Calculated properties

HSE06-D3(BJ)//r²SCAN+rVV10 run on methylated amorphous SiO2 (a model of SiOCH), with 2.8 Si-CH3 and 1.4 OH per nm², reaction [C4H12NSi]* + CoCp(CO)2 → [C4H12NSi]Co(C5H5)(CO)* + CO (CoCp(CO)2 = dicarbonyl(cyclopentadienyl)cobalt) at a full inhibitor layer of bis(dimethylamino)dimethylsilane (bound by SiMe2(NMe2)2 + H* → SiC4H12N* + C2H7N; 0.7 per nm²), 1.45 nm² cell (remark: not checked against measurements; its electronic state is in doubt; one patch of a glass that a learned potential made; the slab may have a lower form) finished: transition-state level, with the zero of energy at the separated reactants = 1.09 eV, ETS − EIS, with the adsorbed state as initial state (IS) = 1.70 eV